Computed values

r2SCAN+rVV10//rev-vdW-DF2 run on CO adsorbed on Al-terminated γ-TiAl(110) precovered with 17.5 Al per nm², 1.37 nm² cell (remark: the same calculation in rev-vdW-DF2 missed its lab check on clean surfaces; the slab's lower magnetic state isn't used) finished: adsorption energy E_ads (negative = bound) = -0.71 eV, adsorption energy penalty vs. the clean surface (positive = weaker binding) = 0.99 eV